GGA-PBE predicts that a neutral missing aluminum atom (VAl) in Al1 C1 Nb1 Ti1 (space group #164) (supercell size: 32 atoms) has a mean density of states in a window of roughly ±0.4 eV centred on EF of 0.472 states/eV per atom.
PBE+D3(BJ) gives a two-dimensional crystal of Mo1 S4 W1 (space group #51) (layer number N = 1) an ionisation energy of 5.8 eV.
GGA-PBE gives a slab cut parallel to the (112̄0) plane of Bi1 Mg1 (≈9 Å thick, Mg → Pb substitution at the outermost Mg sites) a mean density of states in a window of roughly ±0.2 eV centred on EF of 0.469 states/eV per atom.
GGA-PBEsol gives a neutral missing selenium atom (VSe) in Hf1 Se2 Te2 Zr1 (space group #10) (24-atom simulation cell, with respect to the elemental phases) an E_form of 2.9 eV.